First-principles data

Within r2SCAN+rVV10, cubic CdF2(111) grown on hexagonal GaN(0001)B, fit 2 is found to have a work of separation of 1.48 J/m², a shortest distance across of 2.12 Å and an interface dipole of -0.543 eV.

Within r2SCAN+rVV10, bcc Nb(110) grown on perovskite LaLuO3(100) (remark: this method failed a lab check: work of separation) is found to have a work of separation of 2.00 J/m².

Within r2SCAN+rVV10, bilayer PbBi2Te4 (remark: this method failed a lab check: work of separation) is found to have a work of separation of 0.303 J/m².

Within r2SCAN+rVV10, P63/mmc MoTe2(0001) on P-3m1 ZrS2(0001) is found to have a work of separation of 0.342 J/m², a shortest distance across of 3.72 Å and an interface dipole of -0.706 eV.

Pmmm KAuO2(010) on I-42d CuGaSe2(101) was studied in r2SCAN+rVV10, where its work of separation equals 0.355 J/m², its shortest distance across equals 2.02 Å and its interface dipole equals -1.95 eV.

P63/mmc Ta2AlC(0001) on Fddd Ag2SeO4(001) was studied in r2SCAN+rVV10 (remark: this method failed a lab check: work of separation), where its work of separation equals 5.53 J/m².

Within r2SCAN+rVV10, tetragonal Sn(100) grown on CsCl-type PrCd(100) is found to have a work of separation of 2.09 J/m², a shortest distance across of 2.98 Å and a contact potential of 1.14 eV.

orthorhombic Hf3AlN(001) grown on fcc Au(111) was studied in r2SCAN+rVV10, where its work of separation equals 3.35 J/m², its shortest distance across equals 2.48 Å and its contact potential equals -1.29 eV.

TiO2(101) (P42/mnm) grown on monoclinic Te2O5(001) was studied in r2SCAN+rVV10, where its work of separation equals 1.42 J/m², its shortest distance across equals 1.89 Å and its interface dipole equals -0.515 eV.

NiAl(110) deposited on polar orthorhombic hafnia-type HfO2(100) was studied in r2SCAN+rVV10 (remark: this method failed a lab check: a work of adhesion's change between two substrates), where its work of separation equals 1.15 J/m², its work of adhesion (at most twice the metal's surface energy) equals 1.15 J/m² and its contact angle equals 115 degrees.

cubic LuS(100) grown on bcc Nb(100) was studied in r2SCAN+rVV10, where its work of separation equals 2.10 J/m², its shortest distance across equals 2.55 Å and its contact potential equals -1.14 eV.

fcc Pd(100) grown on defect chalcopyrite ZnIn2Te4(001), fit 2 was studied in r2SCAN+rVV10 (remark: this method failed a lab check: work of separation), where its work of separation equals 2.20 J/m².